Computed values

| Crystal | Space group | Functional | Remark | Wavenumber of the lowest-lying optical phonon at the Brillouin zone centre (negative if imaginary) [1/cm] |
|---|---|---|---|---|
| trigonal SrCaZn2Sn2 | P3m1, trigonal | r2SCAN meta-GGA | doubtful: it relaxed to a cell whose proportions differ from the given one's by over 8% | 35.87 |
| trigonal CdGeTeO6 | P312, trigonal | MACE-MPA-0 (machine-learned potential) | - | 118.2 |
| ScPt3Ga3 | R-3 | DFT (PBEsol) | - | 66.54 |
| tetragonal Ti4AuIn3 | P4/mmm, tetragonal | PET-OMAD-S (machine-learned potential) | - | 54.97 |
| NiPtBi2 | P-3m1 | vdW-DF-C09 | - | 83.48 |
| trigonal FeCo3 | P-3m1, trigonal | DFT (PBEsol) | - | 71.58 |
| rhombohedral Sc3Zr2N4 | R-3m, rhombohedral | DFT (PBEsol) | - | 84.46 |
| monoclinic Pd8Al2Sb | C2/m, monoclinic | DFT (PBEsol) | - | 59.65 |
| monoclinic Sc6SeS5 | C2/m, monoclinic | DFT (PBEsol) | - | 99.22 |
| Ti3Ni2Si4 | C2/m | DFT (PBEsol) | - | 109.5 |
| tetragonal Y5CuGa4 | P4/mmm, tetragonal | PET-OMAD-S (machine-learned potential) | - | 49.30 |
| rhombohedral Fe5Pt | R-3m, rhombohedral | MACE-MPA-0 (machine-learned potential) | not the ground state; doubtful: it relaxed to a cell whose proportions differ from the given one's by over 8% | 73.71 |